First-principles data

CdHgTe2 (space group P-6m2); PBE; Fermi-surface average of v_F 2.769 10⁵ m/s
alpha-Ti3Au (space group Pm-3m, no. 221); r²SCAN (remark: doubtful); Fermi-surface average of v_F 1.732 10⁵ m/s